Computed values

According to r2SCAN, Ba2Mg5Ag3 [Ibam, no. 72] has a Ba-5d N(E_F) per eV per Ba atom of 1.22 and an Ag-4d N(E_F) per eV per Ag atom of 0.027.
According to r2SCAN, Ba4IrO6 [R-3c, no. 167] has a hole effective mass in the ab plane of 4.8 m0 and a c-axis hole effective mass of 4.9 m0.
According to r2SCAN, Ba4PtGa3 [Pmm2, no. 25] has a width of the energy range where the principal components of Re ε differ in sign of 0.00 eV and an average interband contribution to Im(ε) in the 800–2500 nm range of 22.
According to r2SCAN, CoRuSe4 [P21/c, no. 14] has a formation energy per atom of -0.4 eV atom⁻¹.
At the HSE06 level, Sr2VN3 [Cmcm, no. 63] shows a computed band gap of 1.8 eV.
According to r²SCAN+U, Na2NiPtO4 [P2/m, no. 10] has an average Bader volume of Na of 7.5 Å3, an average Bader volume of Ni of 9.2 Å3, an average Bader volume of Pt of 12.9 Å3 and an average Bader volume of O of 12.2 Å3.
At the r2SCAN level, La4MnGa12 [Im-3m, no. 229] shows an average Bader volume of La of 22.0 Å3, an average Bader volume of Mn of 16.7 Å3 and an average Bader volume of Ga of 21.0 Å3.
According to r2SCAN, LaPd4P2 [P42/mnm, no. 136] has a mean Bader charge on lanthanum atoms of 1.64 e, a mean Bader charge on palladium atoms of -0.17 e and a mean Bader charge on phosphorus atoms of -0.49 e.
According to r2SCAN, MgZr4Pd [P4/mmm, no. 123] (remark: metallic, and in good metals electrons carry most of the heat) has a B/G of 2.70, a longitudinal wave speed c_L of 4.41 km s⁻¹, a transverse acoustic velocity of 2.19 km s⁻¹, an average speed of sound of 2.46 km s⁻¹, a θ_D of 263 K and a κ_min of 0.63 W m⁻¹ K⁻¹.
At the r2SCAN level, ZrTaFe [Imma, no. 74] shows a mean Bader charge on zirconium atoms of 1.28 e, a mean Bader charge on tantalum atoms of -0.33 e and a mean Bader charge on iron atoms of -0.95 e.
At the r²SCAN+U level, FeCr2IrO8 [Cmmm, no. 65] shows a Fe-3d N(E_F) per eV per Fe atom of 0.16, a Cr-3d N(E_F) per eV per Cr atom of 0.50, an Ir-5d N(E_F) per eV per Ir atom of 1.32 and an O-2p N(E_F) per eV per O atom of 0.32.
At the r2SCAN level, Zr2IrZn [Amm2, no. 38] shows a Zr-4d N(E_F) per eV per Zr atom of 0.84, an Ir-5d N(E_F) per eV per Ir atom of 0.22 and a Zn-3d N(E_F) per eV per Zn atom of 0.020.
At the r²SCAN+rVV10 level, Ta2PtSe6 [C2/m] shows a Drude plasma energy ħΩ_p of 2.07 eV, an rms electron group velocity at E_F of 5.01 ×10⁵ m/s, a ρλ of 60.8 ×10⁻¹⁶ Ω m², an ω_p,min of 0.31 eV, an ω_p,max of 3.46 eV and a figure of merit ρλ along the optimal transport axis of 22.4 ×10⁻¹⁶ Ω m².
According to r²SCAN shifted to the HSE06 gap, Rb3Mg2SnF9 [P-3m1, no. 164] has a static index of refraction (electronic only) of 1.56, an electronic dielectric constant of 2.44, a real part of the complex refractive index at 589 nm of 1.58, a birefringence in the long-wavelength limit of 0.005, a refractive-index anisotropy at 589 nm of 0.009 and an Abbe number of 39.
At the r²SCAN + SOC level, CuScSnSe3 [Pnma, no. 62] shows an energy separation of the spin-split valence bands of 0.00 meV, a linear-in-k valence-band spin-splitting parameter of 0.00 eV Å, a spin-splitting energy ΔE (CB) of 0.00 meV and a spin-splitting parameter α of the conduction band of 0.00 eV Å.
At the r2SCAN level, La2Mg4IrAu [Amm2, no. 38] shows a real permittivity ε′ at 633 nm of -2.9 and an imaginary part of the dielectric function at 633 nm of 22.
At the r2SCAN level, Fr2AgScF6 [Fm-3m] shows a ΔE_hull of 0.0 meV atom⁻¹, a density ρ of 6.36 g cm⁻³ and a formation energy with SOC of -3.171 eV atom⁻¹.
At the r²SCAN+rVV10 level, LaYCu2Bi4 [P4mm, no. 99] shows a Drude plasma energy ħΩ_p of 5.01 eV, an rms electron group velocity at E_F of 9.31 ×10⁵ m/s, a ρλ of 20.3 ×10⁻¹⁶ Ω m², an ω_p,min of 2.47 eV, an ω_p,max of 5.88 eV and a figure of merit ρλ along the optimal transport axis of 15.4 ×10⁻¹⁶ Ω m².
According to r²SCAN+rVV10, CsRbHCl [R3m] has an energy separation between the two highest valence bands of 2.10 eV.
At the r²SCAN+rVV10 level, Cs2PdPt2S4 [Fmmm, no. 69] shows a magnitude of e²qQ/h at the S site of 5.33 MHz and a highest zero-field quadrupole resonance frequency of the S nuclei of 2.93 MHz.
At the HSE06 level, CsNiScBr6 [P312] shows a computed band gap of 3.8 eV.
At the r²SCAN + SOC level, C11H14ClNO2 [P21, no. 4] shows an energy separation of the spin-split valence bands of 1 meV and a spin-splitting energy ΔE (CB) of 0.00 meV.
According to r2SCAN, LaZrSbO6 [P-31c, no. 163] has a La 5d orbital occupancy per atom of 1.0, a VBM-referenced center of mass of the occupied La 5d partial DOS of -2.22 eV, a La 4f orbital occupancy per atom of 0.2, a VBM-referenced center of mass of the occupied La 4f partial DOS of -1.19 eV, a Zr 4d orbital occupancy per atom of 1.7 and a VBM-referenced center of mass of the occupied Zr 4d partial DOS of -2.58 eV.
According to r2SCAN, LaYMg6 [R-3m, no. 166] has a Drude plasma energy ħΩ_p of 3.85 eV, an rms electron group velocity at E_F of 5.63 ×10⁵ m/s, a ρλ of 19.3 ×10⁻¹⁶ Ω m², an ω_p,min of 3.75 eV, an ω_p,max of 4.04 eV and a figure of merit ρλ along the optimal transport axis of 17.6 ×10⁻¹⁶ Ω m².